DFT results

With r2SCAN meta-GGA, we obtain for B2 TiAl [Pm-3m] a density of 3.895 g/cm³, a nearest-neighbor distance averaged over all atoms of 2.747 angstrom, a cell parameter a of 3.172 angstrom and an Al-site bond length averaged over the 8 nearest neighbours of 2.747 angstrom. Experimentally, TiAl (γ, P4/mmm) has a density of 3.83 g/cm³.